DFT-PBE predicts that In3PAsSb (P3m1, No. 156) has an incompressibility of 46 GPa.
SevenNet-0 (machine-learned potential) gives Ca2NiVO6 (P4/mmm) an incompressibility of 128 GPa.
MACE-MPA-0 (machine-learned potential) predicts that Hg2CdTe3 (P3m1) has an incompressibility of 36 GPa.
MACE-MPA-0 (machine-learned potential) predicts that RbV2O5 (Pmmn, No. 59) has an incompressibility of 41 GPa.
MACE-MPA-0 (machine-learned potential) gives Pb5Zr3Hf2O15 (R3m, No. 160) an incompressibility of 123 GPa.
DFT-PBE predicts that wurtzite InN (P63mc) has an incompressibility of 122 GPa. Measurements on it find a bulk modulus of 125.5 GPa (wurtzite, X-ray diffraction).
PET-OMat-S (machine-learned potential) gives Na6CSe (R-3m) an incompressibility of 10 GPa.
DFT (LDA) gives magnesium (R-3m, No. 166) an incompressibility of 42 GPa. Experimentally, Mg (hcp, P63/mmc) has a bulk modulus of 35.6 GPa (298 K, annealed).
PET-OMat-S (machine-learned potential) gives B3PAsSb (P3m1, No. 156) an incompressibility of 122 GPa.
PBE+D3(BJ) predicts that trigonal tellurium (P3_221, No. 154) has an incompressibility of 39 GPa. Measurements on Te (P3221) find a bulk modulus of 22 GPa (trigonal).
Stillinger-Weber (force field) predicts that Cd3SeTe2 (I-4m2, No. 119) has an incompressibility of 46 GPa.
PET-OMAD-S (machine-learned potential) gives La2Sc2Si3 (P-6m2, No. 187) an incompressibility of 57 GPa.
PET-OMat-S (machine-learned potential) gives NdCoB2 (Pmn21) an incompressibility of 122 GPa.
DFT (r2SCAN) gives Hg6SSe5 (R3, No. 146) an incompressibility of 50 GPa.
MACE-MPA-0 (machine-learned potential) predicts that Ti2MoNiSi4 (Pm, No. 6) has an incompressibility of 139 GPa.
DFT (LDA) predicts that In4S5Se (C2, No. 5) has an incompressibility of 83 GPa.
GFN1-xTB (tight binding) gives Sn2PbSi5 (Cmm2, No. 35) an incompressibility of 69 GPa.
rigid-ion Morse (force field) predicts that TiSiO4 (Cc) has an incompressibility of 109 GPa.
PBE+D3(BJ) predicts that AgBiPI (R3m, No. 160) has an incompressibility of 52 GPa.
PET-OMat-S (machine-learned potential) predicts that cubic cesium tin bromide has an incompressibility of 19 GPa.
PET-OMat-S (machine-learned potential) predicts that AlVN2H (P-6m2, No. 187) has an incompressibility of 189 GPa.
MACE-MPA-0 (machine-learned potential) gives SrAl2TiO6 (P4/mmm, No. 123) an incompressibility of 184 GPa.
MACE-MPA-0 (machine-learned potential) gives Zr3Co2Ni2Si5 (Pmm2, No. 25) an incompressibility of 146 GPa.
MACE-MPA-0 (machine-learned potential) predicts that MgPdGa6 (P4/mmm) has an incompressibility of 56 GPa.
DFT-PBE predicts that fcc Ir (Fm-3m) has an incompressibility of 350 GPa. Measurements on it find a bulk modulus of 355 GPa (fcc).
PET-OMat-S (machine-learned potential) predicts that inverse Heusler Mn2CoSi has an incompressibility of 211 GPa.
SevenNet-l3i5 (machine-learned potential) gives V6FePd (Pm-3, No. 200) an incompressibility of 195 GPa.
PET-OMat-S (machine-learned potential) predicts that RhPtAl2 (C2/m) has an incompressibility of 161 GPa.
DFT (r2SCAN) predicts that TiTaRu2 (Fm-3m, No. 225) has an incompressibility of 251 GPa.
DFT-PBEsol predicts that In2AlPSb2 (I-4m2, No. 119) has an incompressibility of 53 GPa.
r2SCAN+rVV10 gives WRu3 (Pm-3m) (on the lattice of NbRu3) an incompressibility of 301 GPa.
DFT-PBEsol predicts that NiPt (P4/mmm, No. 123) (keeping the NiFe lattice) has an incompressibility of 577 GPa.